DFT results

PBEsol predicts that the neutral point defect V(Pt) in WCr2PtN (P4/mmm) (40-site supercell) (remark: doubtful: a reported test of magnetic order or of stability may not show what is said of it) has a displacement d_max of the most displaced host atom of 0.666 Å. HISS predicts that a (10-10) film of Y3PSe2 (about 14 Å thick ({211} on the underlying cubic axes), with In for the outermost Y) has a calculated band gap of 0.00 eV. SevenNet-l3i5 (machine-learned potential) gives the (110) surface plane of Ti5WCo4 (P4/mmm) (4.3 Å thick layer) a surface energy per unit area of 1.73 J/m2. r2SCAN predicts that the point defect Si(Al) in AgAlSnTe4 (I-4) (1 of 5 replaced) has a unit-cell parameter a of 6.369 Å, a cell length c of 11.82 Å, an average of the 4 shortest interatomic distances from the doping site of 2.540 Å and a per-atom volume change ΔV/V_0 of 0.738 %. HSE12s gives the (100) surface plane of MgAg2GeO4 (I-4) (12.5 Å thick layer) a conduction band minimum below the vacuum level of 5.22 eV. PBEsol+DMFT gives the (10-10) surface plane of Ni2Zn2Ge (P-3m1) (10.2 Å thick layer) a largest long-lived d-shell local moment in the paramagnetic state of 0.042 μ_B, a max. d-shell μ_inst of 0.931 μ_B and an effective mass enhancement of 1.179. PBEsol gives SnHg3S4 (I-42m) (remark: without LO-TO splitting) a top zone-centre optical mode of 266 cm⁻¹. HSE06 gives the (010) surface plane of Ba2RuO2Se2 (C2/m) (4.0 Å thick layer) a total magnetic moment per atom of 0.29 μB/atom. SevenNet-0 (machine-learned potential) gives LaAgSeSO8 (P3m1) a frequency of the highest optical mode at Γ in the computed cell of 1057 cm⁻¹. r²SCAN+rVV10 predicts that Fe4PtPd3 (Cmmm) has a N(E) within ~0.4 eV of E_F of 0.628 states/eV per atom, a spin polarization near the Fermi level of -60.55 % and a maximum atom-resolved spin moment of 3.275 μ_B. HSE06+D3 predicts that GeSSe (Pmm2) has a calculated band gap of 1.10 eV. PBEsol gives ScMnGe (I4/mmm) a transverse sound velocity v_t of the polycrystalline aggregate of 3.358 km s⁻¹ and a Debye temperature Θ_D from the average sound velocity of 441.1 K.